{"formula": "bare NiSi(010), in the setting Pnma, whose b is the shortest axis", "case": "surface Si atom (bonded to 4 Ni and Si, and to N of the adsorbate; 0.1 Å above the adsorbate-free surface's top heavy atom) beside intact adsorbed SiH2(NHtBu)2, coverage 0.44 per nm²", "xc": "r²SCAN+rVV10", "remark": "the thin slab distorts; the surface is metastable, as it has a lower form", "minimum Si–Ni bond length [Å]": 2.25, "Si-Ni bond length (max) [Å]": 2.54, "bonded Si–Si distance [Å]": 2.46, "silicon–nitrogen bond distance to the adsorbate [Å]": 1.96}